Crystal, Space group, System, Functional, Remark, Valence band maximum below the vacuum level [eV]
HgZn2S3, Fdd2, (010) surface, DFT (r2SCAN), -, 6.13
Cs₂Zn₃Te₄ (123), Ibam, -, DFT (r2SCAN), -, 4.73
Bi₂GeSe₄ (0001), R3̄m, -, r2SCAN+D4, -, 5.89
Sr₃Mg₆Si₅ (112̄0), P6₃/m, -, DFT (r2SCAN), -, 2.46
YIn11N12, Cmc21, (010) surface, r2SCAN+rVV10, -, 4.91
Tl2HfSi3O9, P63/m, (10-10) surface, DFT (r2SCAN), -, 6.52
trifluorosulfonium tetrafluoroborate (100), P2₁3, -, r2SCAN+rVV10, -, 9.25
ZnSiS₃ (110), C222₁, -, r2SCAN+rVV10, -, 6.62
Sr2TeF2, I4/mmm, (103) surface, DFT (r2SCAN), -, 3.41
KZnAs, P-6m2, (0001) surface, r2SCAN+rVV10, -, 1.03
thallium(I) nitrate-III (010), -, -, DFT (r2SCAN), -, 6.06
InSbSe₃ (001), Pnma, -, r2SCAN+rVV10, -, 5.76
Nd₄O₅Se (011̄2), P3̄m1, -, r2SCAN+rVV10, 4f levels left out, 4.49
KBa₃Mn₆Ga₂As₈ (011̄1), P3̄m1, -, DFT (r2SCAN), -, 3.26
Cd2SbAs, Pca21, (100) surface, r2SCAN+rVV10, -, 4.66
ZnBe₃Te₄ (230), Pmn2₁, -, DFT (r2SCAN), -, 5.55